DFT results

formula, space group, system, functional, remark, result, observed
Cd₂PCl, -, "(112̄0)-oriented film, roughly 9 angstroms thick, using the ordered phase's crystallographic axes, outermost phosphorus atoms replaced by antimony", r²SCAN+D3(BJ), -, calculated minimum direct energy gap 1.080 eV, -
Na6O2BrCl, Fm-3m, "I substituting for Cl, 1 in 4", r2SCAN meta-GGA, -, length of lattice vector a 9.040 Å; mean dopant-site bond length (CN = 12) 3.253 Å; ΔV_atom/V_atom 1.619 %, -
titanium monosilicide (TiSi), -, "(100)-oriented film, ≈11 Å thick, Ti → Hf substitution at the outermost Ti sites", LDA+SOC, doubtful, electronic density of states near the Fermi level (within about 0.2 eV) 0.605 states/eV per atom, -
AuIn2, Fm-3m, "(110) surface, 6.9 Å film", r2SCAN meta-GGA, doubtful, electronic density of states near the Fermi level (within about 0.2 eV) 0.395 states/eV per atom, -
ordered In₀.₅Al₀.₅P(112̄0) surface, No. 156, 18.0 Å thick film, PW91, doubtful: it includes the strain energy of another functional's geometry, surface energy 0.6 J/m², -
beta-lithium aluminide(110) surface, -, 4.5 Å thick film, DFT (PBE), -, average distance from each atom to its closest neighbor 2.697 Å; extent of the slab's atomic coordinates along the surface normal 2.607 Å; shortest interatomic distance 2.634 Å, -
In2Ga4AsSb5, Pm, -, r2SCAN meta-GGA, -, formation energy from the elements -0.2 eV atom⁻¹, -
In, Im-3m, "(111) surface, 10.7 Å film", DFT-LDA, -, WF 4.0 eV, In (I4/mmm): work function 4.16 eV